First-principles data

| Compound | Symmetry | experimental value | Functional | Result |
|---|---|---|---|---|
| ZrW₂MoSe₈ | P6̄m2, no. 187 | - | PBE+D3(BJ) | density 7.884 g/cm^3; mean nearest-neighbour distance 2.572 Å; a 3.366 Å; lattice constant c 25.47 Å; average Zr-site bond length (6 nearest neighbors) 2.639 Å |
| YNi | Pm-3m | - | GGA-PBEsol | density 6.625 g/cm^3; mean nearest-neighbour distance 2.886 Å; a 3.332 Å; shortest distance between nickel and a neighbouring atom 2.886 Å |
| Y₂ScAlO₆ | R3̄, no. 148 | - | GGA-PBEsol | density 5.103 g/cm^3; mean nearest-neighbour distance 1.984 Å; a 5.467 Å; lattice constant c 13.04 Å; average Y-site bond length (3 nearest neighbors) 2.216 Å |
| BiSbTe₃ | R3m, no. 160 | - | PBE+D3(BJ) | density 7.287 g/cm^3; mean nearest-neighbour distance 3.063 Å; a 4.331 Å; lattice constant c 30.04 Å; average first-shell bond length around the Te site 3.118 Å |
| ordered Sn₀.₅Si₀.₅O₂ | I4₁/a, no. 88 | - | GGA-PBEsol | density 5.966 g/cm^3; mean nearest-neighbour distance 1.736 Å; a 4.684 Å; lattice constant c 10.70 Å; average Si-site bond length (4 nearest neighbors) 1.664 Å |
| ScYO₃ | R3c, no. 161 | ScYO3 (perovskite, Pnma): density = 4.931 g/cm³ (from unit-cell volume) | GGA-PBE | density 4.600 g/cm^3; mean nearest-neighbour distance 2.112 Å; a 5.591 Å; lattice constant c 14.55 Å; average Y-site bond length (6 nearest neighbors) 2.303 Å |
| TaMo5 | P2/m | - | GGA-PBEsol | density 11.65 g/cm^3; mean nearest-neighbour distance 2.703 Å; a 2.737 Å; b-axis lattice constant 4.449 Å; lattice constant c 7.733 Å; angle between the a and c axes of the conventional cell 90.00 degrees |
| Ni₃SnBi | P6̄m2, no. 187 | - | GGA-PBE | density 10.01 g/cm^3; mean nearest-neighbour distance 2.523 Å; a 4.313 Å; lattice constant c 5.187 Å; average Sn-site bond length (8 nearest neighbors) 2.742 Å |